First-principles data

A C atom (in CH3Cl2Si; bonded to 3 H and Si) of reacted SiMeCl3 (split into CH3Cl2Si (on O) and Cl (on Hf)) on amorphous HfO2 surface with OH at an areal density of 6.7 nm⁻² (coverage 0.84 per nm²) was studied in r2SCAN on r2SCAN+rVV10 geometries (remark: one small patch, and a learned potential made the glass; other products may be lower), where its ground-state QTAIM charge of C equals -0.80 e, its Q_Bader of C (final state, incl. core-hole charge) equals -1.44 e and its increase in the adsorbate's Bader electron population with the core hole (an overestimate of the charge transfer) equals 0.12.